DFT results

NaAlPb2O6 [R3, No. 146] by PBEsol => C44 61.41 GPa, VRH Poisson's ratio 0.273, longitudinal acoustic velocity (polycrystalline average) 5.063 km s⁻¹, polycrystalline transverse sound velocity 2.828 km s⁻¹, elastic Debye temperature θD 406.2 K
Mg6GeO8 [Fm-3m, No. 225] by PET-OMAD-S (machine-learned potential) (remark: without LO-TO splitting) => top zone-centre optical mode 594 cm-1
ordered Ga0.25Al0.75Sb0.75As0.25 [Pmm2, No. 25] by BEEF-vdW => V/N 28.8 Å3/atom
Ta3Mo2 [I4/mmm, No. 139] by HSE06 => lowest optical phonon frequency at Γ (imaginary shown as negative) 38.31 cm-1
CdGa4P4Se [R3m, No. 160] by HSE06 => calculated E_gap 2.15 eV
LaAg2 [I4/mmm, No. 139] by r2SCAN => crystallographic density Dx 8.166 g/cc, mean nearest-neighbor separation 3.053 angstrom, a 3.799 angstrom, c-axis lattice parameter 9.991 angstrom, mean distance d_avg of the 10 nearest atoms from the La site 3.234 angstrom
Rb2MgZnSTe2 [Cm, No. 8], on the lattice of K2MgZnSTe2 by r2SCAN => mean nearest-neighbor separation 2.684 angstrom, mean distance d_avg of the 2 nearest atoms from the Rb site 3.213 angstrom
CdBe6S7 [R3m, No. 160] by r2SCAN => lowest optical phonon frequency at Γ (imaginary shown as negative) 44.42 cm-1
Sc3Pd2Mg [P4/mmm, No. 123] by PBEsol => ΔHf -0.61 eV/atom
HfFe5 [F-43m, No. 216], at 5 GPa by PBEsol => V/N 12.2 Å3/atom
Hf2NbCN [R3m] by PBEsol => resistivity ρ at 300 K 53.1 μΩ·cm
RbK4CuO2S [P4/mmm] by evGW0@r²SCAN => calculated direct band gap 3.067 eV
ilmenite-type LiNbO3 [R-3], -2% biaxial strain in the (11-20) plane by M06-SX => calculated direct band gap 6.127 eV; vs measured: unstrained LiNbO3 (R3c): smallest direct gap = 4.0 eV (single crystal, 298 K, direct transition)
Rb2TlInO4 [P2/m, No. 10], -1% biaxial strain in the (010) plane by r2SCAN (remark: without LO-TO splitting) => top zone-centre optical mode 471 cm-1
Au2Ni3Sn2 [R-3m] by r2SCAN => resistivity ρ at 300 K 12.8 μΩ·cm
ZrNbAs [I4/mmm, No. 139], +1.6% biaxial strain in the (001) plane, other dimensions held by HISS => calculated E_gap 0.00 eV
Ba3SrLi3AgAs4 [Cm, No. 8] by PBEsol (remark: doubtful) => CBM effective mass 0.38 m0
H2HgNCl [Pmma], -1% uniaxial strain along [010] by r²SCAN+rVV10 => calculated direct band gap 2.972 eV
ordered TaW0.5Mo0.5C2 [Pmm2, No. 25], on the lattice of Ta2WMoN4 by r²SCAN+rVV10 => density of states within about 0.2 eV of the Fermi energy 0.498 states/eV per atom
InPbTe [R-3m] by TASK => calculated E_gap 0.00 eV
Nb2W3Mo4 [P-3m1, No. 164], +1% biaxial strain in the (0001) plane, other dimensions held by PBEsol => lowest optical phonon frequency at Γ (imaginary shown as negative) 115.8 cm-1
ordered Na0.5K0.5In0.5Ga0.5F3 [F-43m, No. 216] by MS0 => calculated E_gap 4.42 eV
ordered Mg0.2Hg0.8Se0.4Te0.6 [R3m, No. 160] by r2SCAN => lowest optical phonon frequency at Γ (imaginary shown as negative) 15.16 cm-1
Sb4O4SeS [Pm, No. 6] by LDA (remark: doubtful: it relaxed to a cell whose proportions differ from the given one's by over 8%) => largest normal-mode wavenumber at the simulation cell's Brillouin-zone center 554.0 cm-1
MgZn3Zr4Rh4 [I4mm], -2.4% uniaxial strain along [001] by r²SCAN+rVV10 => density of states within about 0.4 eV of the Fermi energy 0.574 states/eV per atom, elastic strain energy 4.243 meV atom⁻¹, uniaxial stress (tension positive) -3.634 GPa
WRe2S5Te [Cm, No. 8] by rVV10 => V/N 20.1 Å3/atom
GaAl2BN4 [Pm, No. 6] by PET-OMAD-S (machine-learned potential) => V/N 9.4 Å3/atom
VRuCo2 [P4/mmm, No. 123] by AM05 => density of states within about 0.4 eV of the Fermi energy 1.064 states/eV per atom
Cs2GaF5 [P4/mmm] by HSE06 => ΔHf -2.92 eV/atom
SnPbSe4O12 [P-1, No. 2] by PBEsol+D3(BJ) => V/N 15.0 Å3/atom
NbCu2 [P6/mmm] by HSE06 => V/N 13.7 Å3/atom
Ni2CuAl [I4/mmm, No. 139] by HSE06 => density of states within about 0.2 eV of the Fermi energy 0.212 states/eV per atom, average Fermi velocity 10.25 10⁵ m/s, isotropic shear modulus μ (Hill approximation) 77.32 GPa, E_VRH 202.1 GPa, C11 262.9 GPa, C12 104.2 GPa